With r2SCAN, we obtain for Sc3AlIn2N6 (space group P31m, #157) a computed widest band gap in the vicinity of the Fermi level of 2.039 eV and a computed E_gap (HOMO-LUMO) of 2.039 eV. With PET-OMAD-S (machine-learned potential), we obtain for Sn2W2S4TeSe3 (space group P3m1) (remark: doubtful: it includes the strain energy of another functional's geometry) a SnWS2Se2–SnWS2Te2 mixing energy (P3m1 endmembers as reference) of 23.83 meV atom⁻¹.